First-principles data

We ran PBEsol on Mn₁₀FeCoNi₈ (space group No. 87) and found that its density of states within about 0.4 eV of the Fermi level is 0.850 states/eV per atom, its spin polarisation near the Fermi level is -7.15 %, its largest spin moment on one atom is 3.443 μB and its energy of mixing from Mn5FeNi4 and Mn5CoNi4 in the P4/m structure is 1.213 meV/atom.

When a Ti_Ag center in chalcopyrite silver gallium disulfide (space group No. 122) (site fraction 1/8) is calculated with PBEsol (remark: doubtful: the moment doesn't fit the electron count, so bands are partly filled on this k-mesh), the net spin moment of the cell is 2.186 μB and the largest spin moment on one atom is 1.292 μB.

We ran PBEsol on the (100) surface of Nb3Al2 (space group P4/mbm) (10.4 Å film) and found that its density of states within about 0.2 eV of the Fermi level is 0.784 states/eV per atom.

When a neutral H interstitial in MgCdZnSe3 (space group Imm2) (30-atom cell) is calculated with r2SCAN, the net spin moment of the cell is 1 μB and the largest spin moment on one atom is 0.260 μB.

We ran r2SCAN on Ir substituting for Si in beta-cristobalite SiO2 (space group I-42d) (6.25% Ir) and found that its theoretical gap between filled and empty levels is 1.571 eV.

When the (100) surface of Pb3O4 (space group Pbam) (13.6 Å film) is calculated with HSE06, the theoretical smallest direct gap is 2.614 eV.

We ran PET-OMat-S (machine-learned potential) on Sc₂Au₃In (space group No. 164) and found that its elastic constant C44 is 21.83 GPa, its Poisson's ratio (Hill average) is 0.372, its longitudinal speed of sound in a polycrystal is 3.401 km/s, its transverse speed of sound in a polycrystal is 1.536 km/s and its elastic Debye temperature is 190.7 K.

We ran r2SCAN on a (10-11) slab of CaIr₂O₆ (space group No. 162) (d_slab = 9.9 Å) (remark: doubtful) and found that its surface energy is 0.90 J/m2.